Computed values

rev-vdW-DF2 gives H adatom on Al/Ni-terminated NiAl(110) with 4.9 Al(CH3) per nm² preadsorbed (1.64 nm² cell) a shortest bond from adsorbate H to surface Ni of 1.71 Å and a shortest bond from adsorbate H to surface Al of 2.02 Å.